DFT results

crystal & space group & method & result \\
\hline
Gd$_5$Sc$_3$O$_{12}$ & I2$_1$2$_1$2$_1$ & DFT-r2SCAN & maximum local magnetic moment 6.84 μB; saturation magnetization 0.29 T; magnetic energy difference ΔE = E$_{other}$ − E$_{FM}$ (lowest-energy other order) -4 meV per magnetic atom \\
ordered CaPbZr$_{0.5}$Ti$_{1.5}$O$_6$ & P1 & r2SCANh & E$_{form}$ -3.01 eV per atom \\